When an O atom (bonded to 1 In, 1 Ga and 1 Zn; 3.56 Å from the defect) at interstitial H (charge +1; as a hydroxyl; nearest metals Zn at 2.5 Å, Ga at 2.5 Å, Zn at 2.5 Å, Ga at 2.7 Å and Zn at 3.0 Å) in low-density non-crystalline InGaZnO₄ (mass density 5.53 g/cm³) is calculated with DFT (r2SCAN) (remark: not checked against measurements; a learned potential made the glass; without the cell's charged background, about 0.2 eV higher per unit of positive charge; with the core hole its sign may differ), the initial-state O 1s core-level binding energy shift relative to the O average in the defect-free film is -0.09 eV and the initial-state oxygen 1s core-electron binding energy minus that of the same atom without the defect is 0.06 eV.